DFT results

WC-type HfS(11-20) slab in P-6m2, #187, t_film = 6.7 Å by r2SCAN+SOC (remark: doubtful: it includes the strain energy of another functional's geometry) -> surface energy σ 1.9 J/m2
Tl2CaBr4(100) slab in C2/m, #12, t_film = 12.2 Å by HISS (remark: doubtful: it includes the strain energy of another functional's geometry) -> surface energy σ 0.1 J/m2
Al7Co2Fe2(100) slab in C2/m, #12, t_film = 8.9 Å by PET-OMat-S (machine-learned potential) -> surface energy σ 2.1 J/m2
delta-Pd2Al3 in P-3m1, (10-10) surface, 10.9 Å film by PBEsol -> surface energy σ 2.0 J/m2
AlCu4Pt3(11-20) slab in R3m, #160, t_film = 6.8 Å by vdW-DF3-opt1 (remark: doubtful: it includes the strain energy of another functional's geometry) -> surface energy σ 1.8 J/m2
Ca2BN2F(001) slab in Pnma, #62, t_film = 14.9 Å by HISS (remark: doubtful: it includes the strain energy of another functional's geometry) -> surface energy σ 0.9 J/m2
Nb2WMo6 in C2/m, (110) surface, 8.4 Å film by WC (remark: doubtful: it includes the strain energy of another functional's geometry) -> surface energy σ 3.5 J/m2
Mo2Ta5(001) slab in C2/m, #12, t_film = 21.5 Å by optB88-vdW (remark: doubtful: it includes the strain energy of another functional's geometry) -> surface energy σ 3.1 J/m2
NiPtFe2(11-20) slab in R-3m, #166, t_film = 6.5 Å by HSE06 (remark: doubtful: it includes the strain energy of another functional's geometry) -> surface energy σ 1.6 J/m2
InCuAuPt(100) slab in I-4m2, #119, t_film = 9.9 Å by HSE06 (remark: doubtful: it includes the strain energy of another functional's geometry) -> surface energy σ 1.2 J/m2
Ni8Ti(100) slab in I4/mmm, #139, t_film = 11.1 Å by r2SCAN -> surface energy σ 2.6 J/m2
Al2ZnAu2(010) slab in Pmmn, #59, t_film = 6.5 Å by PET-OMat-S (machine-learned potential) -> surface energy σ 0.9 J/m2
Mo8Ta(110) slab in I4/mmm, #139, t_film = 13.3 Å by r2SCAN+SOC (remark: doubtful: it includes the strain energy of another functional's geometry) -> surface energy σ 3.1 J/m2
AuKCl2(11-20) slab in P63/mmc, #194, t_film = 5.0 Å by WC (remark: doubtful: it includes the strain energy of another functional's geometry) -> surface energy σ 0.1 J/m2
Cu2AgPd3(10-10) slab in P-3m1, #164, t_film = 9.4 Å by PBEsol -> surface energy σ 1.8 J/m2
CuCoTi2(110) slab in P4mm, #99, t_film = 4.3 Å by r2SCAN -> surface energy σ 2.0 J/m2
Sn4Ni(100) slab in P4/nbm, #125, t_film = 6.3 Å by HSE03 (remark: doubtful: it includes the strain energy of another functional's geometry) -> surface energy σ 0.3 J/m2
AlAg(100) slab in C2/m, #12, t_film = 4.1 Å by vdW-DF-C09 (remark: doubtful: it includes the strain energy of another functional's geometry) -> surface energy σ 1.4 J/m2
Ni4Sc3Y(10-10) slab in R-3m, #166, t_film = 3.8 Å by PBEsol -> surface energy σ 1.5 J/m2
Sn2Pr(100) slab in Cmmm, #65, t_film = 4.5 Å by PBEsol -> surface energy σ 1.0 J/m2
Al4MgSr(10-10) slab in P6/mmm, #191, t_film = 16.1 Å by r2SCAN+SOC -> surface energy σ 1.1 J/m2
BaMnCoP2 in I-4m2, (100) surface, 3.8 Å film by r2SCAN -> surface energy σ 1.0 J/m2
InRu4Sc5(110) slab in P4/mmm, #123, t_film = 6.8 Å by PBEsol -> surface energy σ 1.9 J/m2
AlRbO2(110) slab in I-42d, #122, t_film = 11.9 Å by SevenNet-l3i5 (machine-learned potential) -> surface energy σ 1.1 J/m2
ReRb2Cl6(111) slab in Fm-3m, #225, t_film = 23.0 Å by r2SCAN+D3(BJ) (remark: not the ground state; doubtful: it includes the strain energy of another functional's geometry) -> surface energy σ 0.2 J/m2
Al3NiCoRh(11-20) slab in P3m1, #156, t_film = 6.1 Å by r2SCAN (remark: doubtful) -> surface energy σ 2.0 J/m2
Ru2LaSb2(101) slab in I4/mmm, #139, t_film = 8.2 Å by N12 (remark: doubtful: it includes the strain energy of another functional's geometry) -> surface energy σ 1.4 J/m2
AlZnCa(100) slab in Imm2, #44, t_film = 6.8 Å by r2SCAN -> surface energy σ 1.1 J/m2
Sc4ZrAg5 in P4/mmm, (110) surface, 9.5 Å film by HSE06 (remark: doubtful: it includes the strain energy of another functional's geometry) -> surface energy σ 1.2 J/m2
Hf2N(010) slab in Pnnm, #58, t_film = 8.2 Å by PET-OMat-S (machine-learned potential) -> surface energy σ 2.1 J/m2
AuRbS2(100) slab in P4/mbm, #127, t_film = 15.3 Å by HSE06 -> surface energy σ 0.2 J/m2
Hf5N4(101) slab in I4/m, #87, t_film = 11.5 Å by HSEsol (remark: doubtful: it includes the strain energy of another functional's geometry) -> surface energy σ 2.5 J/m2